Simulation summary

When the (11-20) facet of CdSiN₂ (R3m) (thickness t = 4.8 Å) is calculated with PBE, the mean nearest-neighbour (NN) spacing is 1.820 Å, the vertical distance between the film's topmost and bottommost nuclei is 3.974 Å and the minimum nearest-neighbour distance is 1.648 Å.
When the (110) facet of tetragonal SiS₂ (thickness t = 5.7 Å) is calculated with LDA, the mean nearest-neighbour (NN) spacing is 2.038 Å, the vertical distance between the film's topmost and bottommost nuclei is 5.102 Å and the minimum nearest-neighbour distance is 1.941 Å.
We ran PBE on the (100) facet of AuCuSn₈ (C222) (thickness t = 10.0 Å) and found that its mean nearest-neighbour (NN) spacing is 2.736 Å, its vertical distance between the film's topmost and bottommost nuclei is 8.944 Å and its minimum nearest-neighbour distance is 2.677 Å.
When a two-dimensional structure of NbSTe (R3m) (thickness of 3 layers) is calculated with PBE+D3(BJ), the mean nearest-neighbour (NN) spacing is 2.571 Å, the vertical height h between the lowest and highest atoms is 15.93 Å and the mean layer spacing is 6.271 Å.
We ran PBEsol on the (010) facet of IrPtSi₂ (Pmc2₁) (thickness t = 18.1 Å) and found that its mean nearest-neighbour (NN) spacing is 2.390 Å, its vertical distance between the film's topmost and bottommost nuclei is 16.82 Å and its minimum nearest-neighbour distance is 2.336 Å.
When a (0001) slab of Fe₃Sn (t ≈ 8 Å, outermost Sn atoms replaced with Ga) is calculated with PBEsol, the mean nearest-neighbour (NN) spacing is 2.478 Å, the vertical height h between the lowest and highest atoms is 6.427 Å and the distance from a substituent to the closest unsubstituted atom of the slab is 2.669 Å.
When the (101) facet of TlSe-type InTlTe₂ (I4/mcm) (thickness t = 10.8 Å) is calculated with PBEsol (remark: doubtful: the cells may differ in a second way, such as a distortion that only some of them made, so their differences needn't come from the stated change), the mean nearest-neighbour (NN) spacing is 2.889 Å, the vertical distance between the film's topmost and bottommost nuclei is 9.221 Å and the minimum nearest-neighbour distance is 2.651 Å.
When the (100) surface of MnFeCo (Fmm2) (4.1 Å film) is calculated with PBEsol, the mean nearest-neighbour (NN) spacing is 2.365 Å, the vertical distance between the film's topmost and bottommost nuclei is 2.911 Å and the minimum nearest-neighbour distance is 2.328 Å.
We ran PBE on the (11-20) surface of CdSnPBi (R3m) (4.5 Å film) and found that its mean nearest-neighbour (NN) spacing is 2.584 Å, its vertical distance between the film's topmost and bottommost nuclei is 2.869 Å and its minimum nearest-neighbour distance is 2.464 Å.
When the (100) facet of Ga₃As₂Bi (I-4m2) (thickness t = 4.2 Å) is calculated with PBE, the mean nearest-neighbour (NN) spacing is 2.488 Å, the vertical distance between the film's topmost and bottommost nuclei is 4.417 Å and the minimum nearest-neighbour distance is 2.426 Å.
When a two-dimensional structure of BiSbI₆ (R3) (number of layers: 1) is calculated with PBE+D3(BJ), the mean nearest-neighbour (NN) spacing is 3.045 Å, the vertical height h between the lowest and highest atoms is 3.610 Å and the a is 7.474 Å.
When a two-dimensional structure of Zr₂TiSnN₄Cl₄ (Fmm2) (number of layers: 1) is calculated with PBE+D3(BJ), the mean nearest-neighbour (NN) spacing is 2.202 Å, the vertical height h between the lowest and highest atoms is 5.583 Å, the a is 6.979 Å and the b is 8.089 Å.
We ran PBEsol on the (10-10) facet of NbW₂ (P-3m1) (thickness t = 3.9 Å) and found that its mean nearest-neighbour (NN) spacing is 2.482 Å, its vertical distance between the film's topmost and bottommost nuclei is 2.262 Å and its minimum nearest-neighbour distance is 2.359 Å.
We ran PBE on the (11-20) facet of ScAlO₃ (R3c) (thickness t = 7.6 Å) and found that its mean nearest-neighbour (NN) spacing is 1.886 Å, its vertical distance between the film's topmost and bottommost nuclei is 6.717 Å and its minimum nearest-neighbour distance is 1.810 Å.
We ran PBE on the (11-20) facet of ordered CdS₀.₈Se₀.₂ (R3m) (thickness t = 4.2 Å) and found that its mean nearest-neighbour (NN) spacing is 2.491 Å, its vertical distance between the film's topmost and bottommost nuclei is 2.809 Å and its minimum nearest-neighbour distance is 2.475 Å.
When the (100) facet of CsNa₂BO₃ (Pmmn) (thickness t = 14.7 Å) is calculated with PBE, the mean nearest-neighbour (NN) spacing is 1.897 Å, the vertical distance between the film's topmost and bottommost nuclei is 13.61 Å and the minimum nearest-neighbour distance is 1.378 Å.
When the (001) facet of CoNiGeSi (P2₁/m) (thickness t = 5.8 Å) is calculated with PBEsol, the mean nearest-neighbour (NN) spacing is 2.279 Å, the vertical distance between the film's topmost and bottommost nuclei is 4.610 Å and the minimum nearest-neighbour distance is 2.257 Å.
When the (111) facet of AuIn₂ (Fm-3m) (thickness t = 3.8 Å) is calculated with PBEsol, the mean nearest-neighbour (NN) spacing is 2.782 Å, the vertical distance between the film's topmost and bottommost nuclei is 1.571 Å and the minimum nearest-neighbour distance is 2.782 Å.
When the (010) facet of Ga₂AlN₃ (Imm2) (thickness t = 14.2 Å) is calculated with PBEsol, the mean nearest-neighbour (NN) spacing is 1.892 Å, the vertical distance between the film's topmost and bottommost nuclei is 12.57 Å and the minimum nearest-neighbour distance is 1.838 Å.
We ran PBEsol on the (110) surface of zinc-blende ZnS (F-43m) (5.7 Å film) and found that its mean nearest-neighbour (NN) spacing is 2.267 Å, its vertical distance between the film's topmost and bottommost nuclei is 4.046 Å and its minimum nearest-neighbour distance is 2.244 Å.
We ran PBEsol on the (100) facet of MgPbO₂ (P4/nmm) (thickness t = 4.0 Å) and found that its mean nearest-neighbour (NN) spacing is 2.090 Å, its vertical distance between the film's topmost and bottommost nuclei is 2.353 Å and its minimum nearest-neighbour distance is 1.985 Å.
We ran r2SCAN on the (11-20) facet of ordered Mg₀.₅Zn₀.₅O (P-6m2) (thickness t = 7.0 Å) and found that its mean nearest-neighbour (NN) spacing is 1.961 Å, its vertical distance between the film's topmost and bottommost nuclei is 5.437 Å and its minimum nearest-neighbour distance is 1.942 Å.
When a (10-11) slab of AlB₂ (t ≈ 12 Å, outermost Al atoms replaced with Mg) is calculated with PBEsol, the mean nearest-neighbour (NN) spacing is 1.897 Å, the vertical height h between the lowest and highest atoms is 11.01 Å and the distance from a substituent to the closest unsubstituted atom of the slab is 2.328 Å.
When the (11-20) facet of B₂NP (R3m) (thickness t = 5.8 Å) is calculated with PBEsol, the mean nearest-neighbour (NN) spacing is 1.572 Å, the vertical distance between the film's topmost and bottommost nuclei is 5.456 Å and the minimum nearest-neighbour distance is 1.433 Å.